DFT results

Within DFT-HSE06, the (10-10) surface of SrSn2Se3 (space group P-3m1) (3.7 Å film) is found to have an electron affinity (EA) of 3.91 eV.
Within rVV10, a sheet of Re2SSe3 (space group P-1) (3 layers) is found to have an electron affinity (EA) of 4.28 eV.
Within DFT-r2SCAN, the (001) NaIn2I3 surface (space group Immm) (film thickness 7.2 Å) is found to have an electron affinity (EA) of 3.45 eV.
Within DFT-HSE06, the (100) CdHg2SeTe2 surface (space group Cmc21) (film thickness 20.2 Å) is found to have an electron affinity (EA) of 4.54 eV.
The (11-20) surface of MgZn4S3Te2 (space group R3m) (4.0 Å film) was studied in DFT-HSE06, where its electron affinity (EA) equals 2.77 eV.
Within vdW-DF3-opt1, the (100) surface of AgHg2AlS4 (space group I-42m) (14.4 Å film) is found to have an electron affinity (EA) of 5.47 eV.
Within DFT-r2SCAN, the (11-20) Ca3N2 surface (space group P-3m1) (film thickness 5.8 Å) is found to have an electron affinity (EA) of 2.16 eV.
the (010) BaCu2HfSe4 surface (space group I222) (film thickness 11.5 Å) was studied in DFT-PBEsol, where its electron affinity (EA) equals 4.07 eV.